Computed values

| Compound | Symmetry | Case | Functional | Remark | Electron affinity [eV] |
|---|---|---|---|---|---|
| Sr2HfPbO6 | P21/c | (010) surface, 5.9 Å film | vdW-DF-C09 | - | 3.01 |
| CoBr2 | P-3m1 | sheet, 4 layers | HSE | - | 3.96 |
| stannite Ag<sub>2</sub>CdGeSe<sub>4</sub>(100) slab | - | d<sub>slab</sub> = 5.9 Å | HISS+SOC | - | 4.22 |
| M-yttrium orthotantalate(110) slab | C2/c | d<sub>slab</sub> = 9.5 Å | HSEsol | - | 0.98 |
| monoclinic MgZn<sub>2</sub>O<sub>3</sub>(010) slab | Cc | d<sub>slab</sub> = 9.6 Å | HISS | - | 2.91 |
| trigonal ordered AlAs<sub>0.5</sub>Sb<sub>0.5</sub>(11-20) slab | P3m1 | d<sub>slab</sub> = 4.2 Å | HSE | - | 3.55 |
| Ge2SeTe | Cm | (010) surface, 10.1 Å film | r²SCAN | - | 4.12 |
| rhombohedral ZnAlAsS(11-20) slab | R3m | d<sub>slab</sub> = 9.8 Å | HSE | - | 3.71 |
| monoclinic BaAgBiSe<sub>3</sub>(010) slab | P2<sub>1</sub>/m | d<sub>slab</sub> = 8.5 Å | r²SCAN | - | 3.32 |
| WMoS<sub>2</sub>Te<sub>2</sub> | - | As substituting for S (next to 1 Mo and 2 W) in a sheet, 1 in every 12 substituted | GGA-PBEsol | doubtful | 4.37 |
| Cs2GeBr6 | Fm-3m | (110) surface, 3.8 Å film | PBEsol+D3 | - | 4.43 |
| monoclinic Zn<sub>6</sub>S<sub>5</sub>Se(100) slab | C2 | d<sub>slab</sub> = 17.2 Å | LDA | - | 4.10 |